Computed values

compound; case; functional; remark; result
C in fcc Rh: grain-boundary diffusion, Σ9 (114)[1-10] symmetric tilt; -; DFT-PBEsol; the same calculation in r2SCAN missed its lab check; "activation energy including any defect formation (along [1-10]) 0.91 eV; activation energy including any defect formation (along [22-1]) 2.20 eV; activation energy in the easiest direction minus the bulk's -0.90 eV; activation energy in the easiest direction minus the bulk's, plus the segregation energy -1.46 eV"
W diffusion along the Σ13 (510)[001] symmetric tilt grain boundary in bcc Mo; -; RPBE; the same calculation in r2SCAN missed its lab check; "activation energy including any defect formation (along [001]) 2.44 eV; activation energy including any defect formation (along [1-50]) 3.96 eV"
Mg diffusion along the Σ5 (210)[001] symmetric tilt grain boundary in fcc Al; -; DFT-r2SCAN; this method missed its lab check; "activation energy including any defect formation (along [001]) 1.16 eV; activation energy including any defect formation (along [1-20]) 1.29 eV; activation energy in the easiest direction minus the bulk's -0.28 eV; activation energy in the easiest direction minus the bulk's, plus the segregation energy -0.70 eV"
B diffusion in bulk Ir; -; RPBE; the same calculation in r2SCAN missed its lab check; activation energy including any defect formation 2.26 eV
Ga diffusion along the Σ11 (113)[1-10] symmetric tilt grain boundary in fcc Cu; -; DFT-PBEsol; the same calculation in r2SCAN missed its lab check; "activation energy including any defect formation (along [1-10]) 1.36 eV; activation energy including any defect formation (along [33-2]) 1.84 eV; activation energy in the easiest direction minus the bulk's -0.61 eV; activation energy in the easiest direction minus the bulk's, plus the segregation energy -0.73 eV"
intragranular diffusion of S in bulk Ru; -; RPBE; the same calculation in r2SCAN missed its lab check; activation energy including any defect formation 2.76 eV
intragranular diffusion of B in bulk W; -; DFT-PBEsol; the same calculation in r2SCAN missed its lab check; activation energy including any defect formation 1.60 eV
N diffusion along the coincidence interface of Rh(111) with TiN(001); matched at 16:11 surface cells, rotated by 4.3°, TiN strained by 2.4% and -0.8%; DFT-r2SCAN; "this method missed its lab check; an idealized interface"; "activation energy including any defect formation (along [-101]) 1.21 eV; activation energy including any defect formation (along [1-21]) 1.21 eV; activation energy in the easiest direction minus the bulk's -0.03 eV; activation energy in the easiest direction minus the bulk's, plus the segregation energy -1.21 eV"